First-principles data

1. BiTiF7 (P21): r2SCAN calculated E_gap 4.2 eV